(11$\bar{2}$0)-oriented Ca1 Pb1 S2 surface in R$\bar{3}$m, No. 166, 8.1 Å thick film
functional: DFT-PBEsol
calculated band gap: 1.85 eV